DFT results

compound  system  functional  remark  shortest adsorbate–surface Si–Ti distance [angstrom]
SiH4/C54-TiSi2(001) adsorption system with a bare substrate  molecular adsorption, coverage 0.64 nm⁻²  rev-vdW-DF2  the thin slab distorts; the surface is metastable, as it has a lower form  2.66